Simulation summary

Compound  Symmetry  Case  experiment  Method  Remark  Mean electron mass [electron masses]
Bi3Se3O2  I4/mmm  -  -  r2SCAN+D3(BJ)  -  0.19
C22H12N2O2S  P-1  pressurized to 1 GPa  -  DFT (LDA)  doubtful  4.08
zinc-blende GaN  F-43m  +1.6% uniaxial strain along [110], other dimensions held  unstrained GaN (zincblende, F-43m): electron mass 0.15 m_e  DFT-HSE06  -  0.19
alpha-GeS  -  applied [100]–[010] shear of +5.4%  -  vdW-DF2  -  0.42
SnMgS2  I-42d  -  -  SCAN  -  0.51
ZrP2O6H2  P-3m1  +1.6% (0001) biaxial strain  -  r2SCAN+D3(BJ)  -  0.96
In3GaGe4O14  R-3m  -  -  LAK  -  0.24
ScSiTe3  P-31m  -  -  r2SCAN+D3(BJ)+SOC  -  0.52